Simulation summary

r2SCAN+U predicts that orthorhombic Mg3VO4 in No. 65 has a formation energy of -2.8 eV/atom.
DFT (r2SCAN) predicts that orthorhombic MgSn2O5 in No. 63 has a formation energy of -2.1 eV/atom.
r2SCAN+U gives namansilite (NaMnSi2O6) a formation energy of -2.7 eV/atom.
DFT (r2SCAN) gives orthorhombic In3GeO6 in No. 36 a formation energy of -1.7 eV/atom.
DFT (r2SCAN) predicts that orthorhombic SrYCuSe2S in No. 63 has a formation energy of -1.9 eV/atom.
DFT (r2SCAN) gives stannite-type CuZn2InS4 a formation energy of -0.8 eV/atom.
DFT (r2SCAN) predicts that Y6Ru5Rh in Cmmm has a formation energy of -0.4 eV/atom.
r2SCAN+U gives orthorhombic TaMoO4 in No. 65 a formation energy of -2.7 eV/atom.
DFT (r2SCAN) predicts that CaB2O4 in Pbcn has a formation energy of -2.9 eV/atom. In the lab, it shows a formation enthalpy of -2031 kJ/mol (298 K).
DFT (r2SCAN) predicts that LiBaBO3 in P21/c has a formation energy of -2.8 eV/atom.
r2SCAN+rVV10 gives KYbSe2 in R-3m a formation energy of -1.8 eV/atom.
DFT (r2SCAN) predicts that La2O2(CN2) in P-3m1 has a formation energy of -2.3 eV/atom.
DFT (r2SCAN) predicts that monoclinic GaAl2(PO4)3 in No. 5 has a formation energy of -2.7 eV/atom.
DFT (r2SCAN) predicts that monoclinic Ca2MoO5 in No. 5 has a formation energy of -2.8 eV/atom.
DFT (r2SCAN) gives AgCuVO4 in Pnma a formation energy of -1.5 eV/atom.
r2SCAN+U predicts that triclinic GeV2O6 in No. 2 has a formation energy of -2.2 eV/atom.
DFT (r2SCAN) gives triclinic KLi4NbO5 in No. 2 a formation energy of -2.4 eV/atom.
DFT (r2SCAN) predicts that alpha-CdSO4 has a formation energy of -1.5 eV/atom. Experimentally, CdSO4 (Pmn21) has a formation enthalpy of -1.5999 eV/atom (298 K).
r2SCAN+rVV10 gives monoclinic VSe3 in No. 11 a formation energy of -0.6 eV/atom.
DFT (r2SCAN) gives hexagonal Zr2Fe12P7 in No. 174 a formation energy of -0.6 eV/atom.
r2SCAN+rVV10 predicts that monoclinic Sr2ZnSbN in No. 11 has a formation energy of -0.9 eV/atom.
DFT (r2SCAN) predicts that rhombohedral LiPtF6 in No. 148 has a formation energy of -1.9 eV/atom.
DFT (r2SCAN) predicts that orthorhombic Zn(OH)F in No. 62 has a formation energy of -1.8 eV/atom.
DFT (r2SCAN) predicts that chalcopyrite MgSiN2 has a formation energy of -1.3 eV/atom.
DFT (r2SCAN) predicts that orthorhombic Er3GaS6 in No. 36 has a formation energy of -2.0 eV/atom.
DFT (r2SCAN) gives α-PrB3O6 a formation energy of -3.0 eV/atom.
DFT (r2SCAN) gives LiInSi2O6 in C2/c a formation energy of -2.7 eV/atom.
DFT (r2SCAN) gives orthorhombic Sc3P in No. 62 a formation energy of -0.9 eV/atom.
r2SCAN+rVV10 predicts that orthorhombic Ca2GeS4 in No. 62 has a formation energy of -1.6 eV/atom.
DFT (r2SCAN) predicts that aluminate sodalite Sr4Al6WO16 in No. 217 has a formation energy of -3.2 eV/atom.
r2SCAN+rVV10 gives Ba(OH)Cl·2H2O in P4/nmm a formation energy of -1.6 eV/atom. In experiments on BaCl2Ba(OH)2(H2O)4 (phase not stated), the formation enthalpy is -3037.6 kJ/mol, or -1.5741 eV/atom (298 K).
DFT (r2SCAN) gives tetragonal MgIn2GeN4 in No. 121 a formation energy of -0.4 eV/atom.